When the neutral point defect V_Al in fluorite-type Al₂Cu (24-atom simulation cell) is calculated with r²SCAN, the average outward displacement of the defect's nearest neighbors is 0.029 Å and the greatest distance moved by any host atom is 0.029 Å.

We ran LDA on the neutral point defect Oᵢ in hexagonal NbMoS₄ (P6̄m2) (24-atom simulation cell) and found that its density of states within about 0.4 eV of the Fermi energy is 0.221 states/eV per atom.

We ran r²SCAN on a (101̄0) slab of rhombohedral Ni₃C (nickel carbide) (R3̄c) (d_slab = 6.5 Å) and found that its electron work function is 4.81 eV.

When a (110) slab of α-tungsten disilicide (d_slab = 15.9 Å) is calculated with r2SCAN+SOC (remark: doubtful: it includes the strain energy of another functional's geometry), the γ_surf is 2.39 J/m2.